Computed values

formula  space group  case  functional  result
ScRhAu2  P4/mmm  -  AM05  lowest optical-branch frequency at the BZ center (negative for an imaginary mode) 100.8 cm⁻¹
LiCd2AlSe4  I-4  external pressure of 2 GPa  r²SCAN  lowest optical-branch frequency at the BZ center (negative for an imaginary mode) 48.41 cm⁻¹; direction-averaged optical dielectric constant 5.445; static refractive index n(0) averaged over directions 2.333; refractive index difference ne − no -0.036
ordered Mg0.25Hg0.75S0.75Se0.25  R3m  -  r²SCAN  lowest optical-branch frequency at the BZ center (negative for an imaginary mode) 17.70 cm⁻¹
distrontium cuprate  Immm  -1% biaxial strain parallel to (010)  PET-OMAD-S (machine-learned potential)  lowest optical-branch frequency at the BZ center (negative for an imaginary mode) 119.7 cm⁻¹